DFT results

Q: What does DFT (r2SCAN) give for an iron-on-hafnium substitution in monoclinic hafnium dioxide (M_tot = 4 μ_B at q = 0, M_tot = 5 μ_B at q = -1) (remark: the spin is unsure; from an extrapolated curve; such values missed their lab check)?
A: The relaxation energy in charge state 0, from the equilibrium geometry of charge state -1 is 0.81 eV and the Huang–Rhys factor in charge state 0, starting from the geometry of charge state -1 is 21.